Simulation summary

DFT (r2SCAN) gives the (010) surface of HfZrO [P21/c] (ending in half a plane of O over HfZr) a γ<sub>surf</sub> of 1.92 J/m2.
r²SCAN+U predicts that a neutral O vacancy (V<sub>O</sub>) in orthorhombic GdTiO<sub>3</sub> (site 8d at 0.19 0.56 0.69, O-rich) has a formation enthalpy of 6.70 eV.
hybrid DFT (HSE06) predicts that the Si–Mg complex (Si<sub>C</sub>–Mg<sub>C</sub>) in C (carbon) [No. 227] has a total spin moment for q = +1 of 1 μB, a total spin moment for q = 0 of 0 μB, a total spin moment for q = -1 of 1 μB and a total spin moment for q = -2 of 0 μB.
r²SCAN+rVV10 gives gamma-indium sesquiselenide(11-20) (Se termination above Se and In<sub>6</sub>Se<sub>6</sub>, from the bulk band edges) a CBM depth below vacuum of 4.64 eV. When In2Se3 (α) is measured, the electron affinity is 3.6 eV (nanostructure, 57 nm thick nanosheet).
DFT (r2SCAN) predicts that a randomly mixed alloy of Sc<sub>0.75</sub>Zr<sub>0.25</sub>Au<sub>3</sub> [No. 59] has a formation energy of -0.65 eV/atom.
r²SCAN with HSE06 band edges predicts that a Zn interstitial (Zn<sub>i</sub>) in alpha-zinc metaphosphate [No. 15] (remark: further charges may be stable) has a number of unpaired electrons in the +2 charge state of 0.00, a number of unpaired electrons in the +1 charge state of 1 and a number of unpaired electrons in the 0 charge state of 0.00.
DFT (r2SCAN) gives InSb(P<sub>2</sub>O<sub>7</sub>)<sub>2</sub>(0 0 1) [No. 33] (O termination above O and O, from the bulk band edges) a VBM depth below vacuum of 10.33 eV.
DFT (r2SCAN) predicts that the (001) surface of KTb2CuS4 [Cmcm] (ending in S over Tb, from the bulk band edges) (remark: 4f levels left out) has a VBM depth below vacuum of 5.15 eV.